Within r2SCAN+rVV10, SrPdN (P42/mmc) is found to have a calculated band-gap energy of 0.00 eV. orthorhombic PbZn2PI3 (Amm2, No. 38) was studied in r2SCAN+rVV10, where its magnetic moment equals 0.00 μB/atom. Within r2SCAN, trigonal Be2TiN2 (P-3m1, No. 164) is found to have a maximum zone-center phonon frequency without the nonanalytic correction of 777 cm^-1, a lowest optical phonon frequency of 341 cm^-1 and an RMS phonon frequency of 540 cm^-1. KIr2Te2 (I4/mmm) (element: Te) was studied in a learned potential, harmonic, on a structure that the potential relaxed and DFT didn't, where its wavenumber of the lowest-lying q = 0 optical phonon computed with an ML potential (negative for an unstable mode) equals 103 cm^-1, its MLIP highest zone-center phonon frequency without the non-analytical correction equals 205 cm^-1, its lowest cell-doubling zone-boundary phonon frequency (MLIP, imaginary modes shown as negative) equals 40 cm^-1, its largest imaginary phonon frequency from a machine-learning potential (given as negative, 0 if none) equals 0 cm^-1, its maximum phonon frequency (machine-learning potential) equals 217 cm^-1 and its mean phonon frequency ⟨ω⟩ (MLIP) equals 124 cm^-1. Within r2SCAN, rhombohedral Nb6MoC6 (R-3, No. 148) is found to have a ρ_calc of 7.75 g/cc, a cohesive energy (E_coh) of 7.48 eV/atom and a N(EF) of 0.396 per eV per atom. K2NbO3(OH) (Pc) was studied in PBE0, where its magnetic moment equals 0.00 μB/atom. tetragonal RbAlAs2 (P42/mnm, No. 136) was studied in r2SCAN+rVV10, where its mean atomic volume equals 27.6 A^3/atom. tetragonal TaPb (P4/mmm, No. 123) was studied in r2SCAN+rVV10, where its ρ_calc equals 13.63 g/cc, its cohesive energy (E_coh) equals 5.59 eV/atom and its N(EF) equals 0.779 per eV per atom. Within r2SCAN+rVV10, tetragonal Cs2HgPdBr6 (I4/mmm, No. 139) is found to have a calculated band-gap energy of 0.91 eV. Within r2SCAN, orthorhombic YZr2TaO8 (Fmm2, No. 42) is found to have a mean atomic volume of 11.8 A^3/atom. rhombohedral NaHSe (R3m, No. 160) was studied in r2SCAN, averaged at 300 K, where its direction-averaged hole mass equals 1.15 m_0. orthorhombic BaCuScSe3 (Cmcm, No. 63) was studied in an optimally tuned hybrid with spin-orbit coupling, where its calculated band-gap energy equals 1.79 eV.